hexagonal MnCo$_3$ [No. 187] was studied in DFT (PBEsol) (remark: doubtful), where its wavenumber of the lowest-lying optical phonon at the Brillouin zone centre (negative if imaginary) equals 134.8 cm^-1.

A nanosheet of monoclinic Sn$_2$SSe$_3$ [No. 8] (1-layer-thick film) was studied in GW (G0W0 from PBE), where its calculated lowest direct bandgap equals 2.224 eV.